Ru₂CoNi(1 1 0) surface [Pmmm], 4.2 Å thick film / GGA-PBEsol (remark: doubtful) / magnetization M: 0.3 μB/atom
HfMo₂TiO₈ [Pmmm] / AM05+U / magnetization M: 0.3 μB/atom